{"formula": "Ga2O3 with an amorphous structure", "case": "Ga atom (bonded to 5 O; 2.19 Å from the defect) at an O vacancy (charge +2; the missing O was bonded to 3 Ga; nearest metals Ga at 1.8 Å, Ga at 2.2 Å, Ga at 2.4 Å, Ga at 2.4 Å and Ga at 3.2 Å)", "xc": "LAK on r2SCAN geometries", "remark": "such values missed their lab check; a learned potential made the glass; includes a lasting rearrangement of the glass; the sign means little, as η is near 1", "⁷¹Ga quadrupole coupling C_Q (eQV_zz/h) [MHz]": 10.4}
{"formula": "InGaZnO4 (amorphous, quench rate = 3 K/ps)", "case": "Ga atom (bonded to 5 O at 1.89 to 2.14 Å), defect-free, quenched sample 1", "xc": "HSE06 on r2SCAN geometries", "remark": "such values missed their lab check; a learned potential made the glass", "⁷¹Ga quadrupole coupling C_Q (eQV_zz/h) [MHz]": 10.7}
{"formula": "amorphous 1:3:2 indium-gallium-zinc oxide", "case": "Ga atom (bonded to 4 O at 1.80 to 1.89 Å) (the 3rd highest in coupling of 4 such), defect-free, quenched sample 4", "xc": "r²SCAN", "remark": "such values missed their lab check; a learned potential made the glass", "⁷¹Ga quadrupole coupling C_Q (eQV_zz/h) [MHz]": -18.2, "η (EFG)": 0.63}
{"formula": "a-Ga-Zn-O (cation ratio Ga:Zn = 5:1)", "case": "Ga atom (bonded to 5 O; 3.71 Å from the defect) at an O vacancy (charge +2; the missing O was bonded to 2 Ga and 1 Zn; nearest metals Ga at 2.0 Å, Zn at 2.4 Å, Ga at 2.9 Å, Ga at 3.0 Å and Ga at 3.1 Å)", "xc": "r²SCAN", "remark": "such values missed their lab check; a learned potential made the glass; includes a lasting rearrangement of the glass", "⁷¹Ga quadrupole coupling C_Q (eQV_zz/h) [MHz]": -10.7, "η (EFG)": 0.61}
{"formula": "amorphous In-Ga oxide (In:Ga = 1:1)", "case": "Ga atom (bonded to 4 O; 3.05 Å from the defect) at interstitial H (charge -1; as H on metal; nearest metals Ga at 1.7 Å, Ga at 2.2 Å, In at 2.3 Å, In at 2.9 Å and Ga at 3.1 Å)", "xc": "LAK on r2SCAN geometries", "remark": "such values missed their lab check; a learned potential made the glass; usually not the lowest form at this charge; includes a lasting rearrangement of the glass", "⁷¹Ga quadrupole coupling C_Q (eQV_zz/h) [MHz]": 12.3}
{"formula": "amorphous 1:1:2 indium-gallium-zinc oxide", "case": "Ga atom (bonded to 4 O; 4.00 Å from the defect) at an O vacancy holding two H (charge 0; as two H on metals; the missing O was bonded to 3 In and 1 Zn; nearest metals In at 2.1 Å, Zn at 2.3 Å, In at 2.5 Å, In at 2.6 Å and Zn at 3.4 Å)", "xc": "LAK on r2SCAN geometries", "remark": "such values missed their lab check; a learned potential made the glass; includes a lasting rearrangement of the glass", "⁷¹Ga quadrupole coupling C_Q (eQV_zz/h) [MHz]": 15.1}
{"formula": "amorphous 2:1:3 indium-gallium-zinc oxide", "case": "Ga atom (neighbours O at 1.83, 1.88 and 1.88 Å; H at 1.58 Å; nearest metal Zn at 2.89 Å; 1.58 Å from the defect) at an O vacancy holding one H (charge +1; as H on metal; the missing O was bonded to 1 In, 2 Ga and 1 Zn; nearest metals Ga at 1.8 Å, Zn at 2.0 Å, Ga at 2.3 Å, In at 2.6 Å and In at 3.3 Å)", "xc": "LAK on r2SCAN geometries", "remark": "such values missed their lab check; a learned potential made the glass", "⁷¹Ga quadrupole coupling C_Q (eQV_zz/h) [MHz]": -13.8, "η (EFG)": 0.57}
{"formula": "amorphous 1:2:1 indium-gallium-zinc oxide", "case": "Ga atom (bonded to 4 O; 3.49 Å from the defect) at an O vacancy holding two H (charge +2; as one H on metal and a hydroxyl; the missing O was bonded to 2 In, 1 Ga and 1 Zn; nearest metals Zn at 2.0 Å, Ga at 2.1 Å, In at 2.5 Å, In at 2.9 Å and Ga at 3.2 Å)", "xc": "r²SCAN", "remark": "such values missed their lab check; a learned potential made the glass", "⁷¹Ga quadrupole coupling C_Q (eQV_zz/h) [MHz]": 12.8, "η (EFG)": 0.75}
{"formula": "amorphous 1:3:6 indium-gallium-zinc oxide", "case": "Ga atom (bonded to 4 O at 1.79 to 1.92 Å), defect-free, quenched sample 2", "xc": "r2SCAN with semicore states", "remark": "such values missed their lab check; a learned potential made the glass", "⁷¹Ga quadrupole coupling C_Q (eQV_zz/h) [MHz]": -23.7}
{"formula": "amorphous 2:2:1 indium-gallium-zinc oxide", "case": "Ga atom (bonded to 5 O at 1.84 to 2.05 Å), defect-free, quenched sample 7", "xc": "LAK on r2SCAN geometries", "remark": "such values missed their lab check; a learned potential made the glass", "⁷¹Ga quadrupole coupling C_Q (eQV_zz/h) [MHz]": -7.7}
{"formula": "a-In-Ga-O (cation ratio In:Ga = 3:1)", "case": "Ga atom (bonded to 4 O; 2.66 Å from the defect) at an O vacancy holding one H (charge +1; as H on metal; the missing O was bonded to 1 In and 2 Ga; nearest metals Ga at 1.7 Å, In at 2.2 Å, Ga at 2.4 Å, Ga at 2.7 Å and Ga at 3.5 Å)", "xc": "HSE06 on r2SCAN geometries", "remark": "such values missed their lab check; a learned potential made the glass", "⁷¹Ga quadrupole coupling C_Q (eQV_zz/h) [MHz]": -9.0}